Ba3SiO5 in P-43m, No. 215, positive charge carriers (holes) by r2SCAN with spin–orbit coupling → Seebeck coefficient (1e+18 cm⁻³ doping, 300 K) 768 μV K⁻¹, Seebeck coefficient (1e+19 cm⁻³ doping, 300 K) 570 μV K⁻¹, Seebeck coefficient (1e+20 cm⁻³ doping, 300 K) 372 μV K⁻¹, Seebeck coefficient (1e+21 cm⁻³ doping, 300 K) 181 μV K⁻¹
2-MnP4 in P-1, electrons by HSE06 with spin–orbit coupling → Seebeck coefficient (1e+18 cm⁻³ doping, 300 K) -504 μV K⁻¹, Seebeck coefficient (1e+19 cm⁻³ doping, 300 K) -308 μV K⁻¹, Seebeck coefficient (1e+20 cm⁻³ doping, 300 K) -133 μV K⁻¹, Seebeck coefficient (1e+21 cm⁻³ doping, 300 K) -85 μV K⁻¹